DFT results

## Ta₂VC₃(101̄0) surface [P3̄m1], 5.4 Å thin film
PBE results
mean nearest-neighbor separation: 2.006 Å
extent of the slab's atomic coordinates along the surface normal: 4.189 Å
separation of the closest pair of atoms: 1.939 Å

## Co2NiSi6 [I4/mmm], (100) surface, 5.6 Å film
WC results
remark: doubtful: it includes the strain energy of another functional's geometry
surface energy per unit area: 1.94 J/m^2